the interface between crystalline RuTa and amorphous ZrO2 was studied in r2SCAN with HSE06 band edges (remark: a learned potential made the glass; doubtful), where its p-type barrier height equals 4.045 eV.